dissociation of SiH<sub>3</sub>OCH(CH<sub>2</sub>N(CH<sub>3</sub>)<sub>2</sub>)(CH<sub>3</sub>)* into SiH<sub>2</sub>OCH(CH<sub>2</sub>N(CH<sub>3</sub>)<sub>2</sub>)(CH<sub>3</sub>)* and H* on Ni(111)
functional: harmonic transition-state theory on optB88-vdW//rev-vdW-DF2
remark: the same calculation in rev-vdW-DF2 missed its lab check on barriers; the path may rise further; it probably has a faster way to split; only an estimate, as no saddle converged
base-10 logarithm of the forward reaction rate constant in s⁻¹ at 200 °C: 9.7
base-10 logarithm of the forward reaction rate constant in s⁻¹ at 300 °C: 10.1
base-10 logarithm of the forward reaction rate constant in s⁻¹ at 400 °C: 10.4
log10 of the reverse rate coefficient in s⁻¹ per surface site at 300 °C, for unit coverages of the reacting species: -3.1
log10 of the reactive uptake coefficient per gas-surface collision at T = 300 °C: 0.0

m-zirconium oxide, Sr-on-Zr substitution complexed with a Nb-on-Zr substitution, ground-state configuration in each charge state
functional: DD-r2SCAN
remark: the supercell may bias an open shell's anisotropy; not checked against measurements
algebraically smallest eigenvalue of P<sub>ij</sub>, the elastic dipole tensor, in the -2 charge state with E<sub>F</sub> at the valence-band edge (positive if the crystal expands): 7.4 eV
middle principal elastic dipole moment at charge -2, Fermi level at VBM (sign convention: positive expands the crystal): 14.2 eV
P<sub>max</sub>(q = -2, E<sub>F</sub> = E<sub>VBM</sub>), largest eigenvalue of the elastic dipole tensor (positive = expansion): 22.1 eV

β-trisilicon tetranitride, Ti-on-Si substitution complexed with a C-on-Si substitution, charge -1, spin 1/2, about Cs symmetry, nucleus: Si with 4 N at 1.67 to 1.75 Å, 3.01 Å from the atom with the most spin, mean of 2 alike
functional: r2SCAN on HSE06 geometries
spin density integrated over the atom's Voronoi cell: 0.006 electrons

bixbyite indium sesquioxide, W-on-In substitution complexed with a N-on-O substitution, charge +2, C1 symmetry, local vibrational mode: the 3rd highest of 6, mostly of atoms other than the defect's N
functional: DFT-r2SCAN
remark: may lie within the host's longitudinal optical band
squared amplitude of the normalised mass-weighted eigenvector on one O atom at a distance of 2.65 Å from the defect N: 0.21
squared amplitude of the normalised mass-weighted eigenvector on one O atom at a distance of 2.87 Å from the defect N: 0.20
mode KE fraction on one W (1.80 Å from defect N): 0.03
fractional contribution to the mode kinetic energy from an O atom in the neighbourhood of the defect: 0.02

Pca2₁ ZrO<sub>2</sub> with 6.25% Sn on the cation sites, (001) film, in-plane biaxial strain 0%, a single quasi-random Zr<sub>30</sub>Sn<sub>2</sub>O<sub>64</sub> configuration, best (lowest) unconstrained path found for reversing P in 32 f.u.
functional: HSE06 on r2SCAN+rVV10 geometries
computed energy gap (at the transition state): 5.7 eV

HCOOH* → CHOH* + O* on Ru(10-15) at a TMM precoverage of 2.2 nm⁻², 1.35 nm² cell, tmm: trimethylenemethane
functional: RPBE//rev-vdW-DF2
remark: the layer rearranges into a lower form than its reference; an adsorbed state may be short-lived; the layer has a lower arrangement that the search missed; counts from the reactant's rearranged layer; the search may have missed a lower arrangement of the layer
forward activation barrier from the adsorbed reactant: 0.72 eV

a-SiO<sub>2</sub> with 4.1 surface OH sites per nm², loss peak (mostly the rock of CH3 bonded to O) in the infrared difference spectrum (after less before, reacting groups only, field normal to the surface, 20 cm-1 line width) of the step O-H* + O-Hf(OMe)3* → (O)2Hf(OMe)2* + MeOH (earlier: Hf(OMe)4 monomer binds at O-H and loses OMe as MeOH), 1.5 nm² supercell
functional: r2SCAN+rVV10
remark: such values missed their lab check in r2SCAN+rVV10; one small patch, and a learned potential made the glass; the product may have lower forms
harmonic frequency: 1189 cm^-1

titanium mononitride (TiN) (Fm-3m), ordered alloy with P on 1 of 8 N sites, neutral Ti8N7P cell of symmetry Fm-3m, in tension along [100], other stresses relaxed
functional: RPBE
remark: not checked against measurements; earlier instabilities weren't tested; the pure host has one before its peak
theoretical tensile strength, taken at the first true-stress peak: 25.3 GPa
critical engineering strain ε<sub>c</sub> at peak tensile stress: 13.7 %
solute-induced relative change in the host's ideal strength in tension: -4.2 %